With LDA, we obtain for wurtzite GaN with B on 16.7% of the cation sites ((0001) film at +2% biaxial strain, one quasi-random Ga40B8N48 cell) (remark: the same calculation in r2SCAN+rVV10 missed its lab check) an ε∞ perpendicular to c of 5.83 and an electronic contribution-only relative permittivity ε∞,33, 3 ∥ c of 5.79. Calculations on gaseous SnCl3(OSiMe3) with PBE0-D3(BJ) yield a Sn-Cl internuclear separation (center-ligand) of 2.296 Å, a Sn-O internuclear separation (center-ligand) of 1.911 Å, an intrinsic atomic orbital (IAO) charge of the central Sn atom of 1.45 e and a QTAIM atomic charge q(Sn) at the central atom of 2.20 e. Calculations on polar o-HfO₂ with 6.25% of the cations replaced by Y and 1.56% of the O sites left vacant as compensation (biaxially strained (+3%) (111) film, one Hf₃₀Y₂O₆₃ special quasi-random supercell, monodomain state, direction 1 the long axis and direction 3 the polar axis, with P measured from fluorite) with r2SCAN+rVV10 (remark: not checked against measurements) yield an elastic constant C11 of 213 GPa, an elastic constant C22 of 353 GPa, an elastic constant C33 of 356 GPa, an elastic constant C23 of 93 GPa, an elastic constant C13 of 39 GPa and an elastic constant C12 of 62 GPa. With HSE06, we obtain for a N–Ti defect pair (NO–TiHf) in baddeleyite-type HfO₂ (energetically preferred configuration in each charge state) (remark: the supercell may bias an open shell's anisotropy; not checked against measurements) a formation energy change ΔE_form at the VBM for defect charge +2 and a -1.5% hydrostatic change in cell volume of -53 meV, a formation energy change ΔE_form at the VBM for defect charge +2 and a +1.5% hydrostatic change in cell volume of 38 meV, a strain-induced shift in formation energy under -2% in-plane biaxial strain on (001), q = +2, EF = E_VBM of -314 meV, a strain-induced shift in formation energy under +2% in-plane biaxial strain on (001), q = +2, EF = E_VBM of 134 meV, a strain-induced shift in formation energy for charge state q = +2 with EF at the valence band maximum, uniaxial stress along [100], ε = -1% of -56 meV and a strain-induced shift in formation energy for charge state q = +2 with EF at the valence band maximum, uniaxial stress along [100], ε = +1% of 56 meV. Calculations on an O atom (neighbours In at 2.03 Å (which has 4 O), In at 2.07 Å (5 O), In at 2.20 Å (6 O); 2.48 Å from the defect) at an O vacancy (charge +1; the missing O was bonded to 2 In and 1 Ga; nearest metals Ga at 1.8 Å, In at 2.1 Å, In at 2.7 Å, In at 2.9 Å and In at 3.7 Å) in amorphous indium-gallium oxide (3:1 In:Ga) with LAK on r2SCAN geometries (remark: not checked against measurements; a learned potential made the glass; this form is never the stable one in HSE06) yield a Fermi contact coupling A_iso of ¹⁷O of -28.3 MHz, a ¹⁷O HFC tensor principal value of least magnitude of -19.2 MHz, an intermediate-magnitude principal component of the oxygen-17 hyperfine interaction of -19.9 MHz and a largest-magnitude principal value of the ¹⁷O hyperfine tensor of -45.9 MHz. With r2SCAN+rVV10//rev-vdW-DF2, we obtain for decomposition of surface-bound RuF₂ to RuF* and F* on Ru/Si-terminated CsCl-type RuSi (110) (remark: this method puts whole depositions too far uphill) a surface reaction energy ΔE, each adsorbate in its own cell of -0.63 eV. With r2SCAN+rVV10, we obtain for octafluorocyclobutane adsorbed on bare bixbyite In2O3(111) (coverage 0.56 per nm², intact) a min. nonbonded d(F···In), F in adsorbate, In in surface of 2.83 Å and a largest Δd(C-F) on adsorption of 0.016 Å. With r2SCAN-D4//ωB97X-D3(BJ), we obtain for the gas-phase dissociative ionization e⁻ + MoCl4(PMe3)2 → MoCl4(PMe3)⁺ + PMe3 + 2 e⁻ (remark: not checked against measurements) a thermodynamic threshold (T = 0 K) of 9.07 eV.